Calculated properties

SiF4* → SiF3* + F* on the Si-terminated (10-11) surface of hexagonal MoSi2 was studied in rev-vdW-DF2, where its dTS(F-Si), breaking bond equals 1.76 Å, its abs(ν_imag) at the TS, rigid slab equals 114 1/cm, its net QTAIM charge on the adsorbate in the transition state equals -0.42 e and its ZPE correction to Ea,fwd equals -0.04 eV.
Within rev-vdW-DF2, the reaction SiHF* → SiH* + F* on W(110) is found to have a dTS(F-Si), breaking bond of 2.11 Å, an abs(ν_imag) at the TS, rigid slab of 181 1/cm, a net QTAIM charge on the adsorbate in the transition state of -0.62 e and a ZPE correction to Ea,fwd of -0.01 eV.
Within rev-vdW-DF2, the reaction SiF* → F* + Si* on Ni-terminated δ-Ni2Si(100) (axes b < a < c) is found to have a dTS(F-Si), breaking bond of 2.04 Å, an abs(ν_imag) at the TS, rigid slab of 185 1/cm, a net QTAIM charge on the adsorbate in the transition state of -0.15 e and a ZPE correction to Ea,fwd of -0.03 eV.
Within rev-vdW-DF2, the surface reaction SiF* + H* → HF* + Si* on the Mo(110) surface is found to have a dTS(F-Si), breaking bond of 2.01 Å, a dTS(F-H), forming bond of 1.16 Å, an abs(ν_imag) at the TS, rigid slab of 951 1/cm, a net QTAIM charge on the adsorbate in the transition state of -0.34 e and a ZPE correction to Ea,fwd of -0.10 eV.
the dissociation of adsorbed SiF4 into adsorbed SiF3 and F on the Co/Si-terminated CoSi(100) surface was studied in rev-vdW-DF2 (remark: DFT didn't follow the whole path), where its dTS(F-Si), breaking bond equals 2.25 Å, its abs(ν_imag) at the TS, rigid slab equals 155 1/cm, its net QTAIM charge on the adsorbate in the transition state equals -0.68 e and its ZPE correction to Ea,fwd equals -0.06 eV.
cleavage of fluorine from surface-bound SiH2F2, with SiH2F and F both staying adsorbed, on NiSi2(111) terminated by silicon was studied in rev-vdW-DF2, where its dTS(F-Si), breaking bond equals 1.82 Å, its abs(ν_imag) at the TS, rigid slab equals 186 1/cm, its net QTAIM charge on the adsorbate in the transition state equals -0.38 e and its ZPE correction to Ea,fwd equals -0.05 eV.
Within rev-vdW-DF2, the elementary step *SiH3F → *SiH3 + *F on the Si/Ti-terminated (131) facet of TiSi2 (C54 structure, a < b < c) is found to have a dTS(F-Si), breaking bond of 2.21 Å, an abs(ν_imag) at the TS, rigid slab of 162 1/cm, a net QTAIM charge on the adsorbate in the transition state of -0.86 e and a ZPE correction to Ea,fwd of -0.04 eV.
the reaction SiHF3* → SiHF2* + F* on Si-terminated CoSi2(111) was studied in rev-vdW-DF2, where its dTS(F-Si), breaking bond equals 1.75 Å, its abs(ν_imag) at the TS, rigid slab equals 139 1/cm, its net QTAIM charge on the adsorbate in the transition state equals -0.35 e and its ZPE correction to Ea,fwd equals -0.04 eV.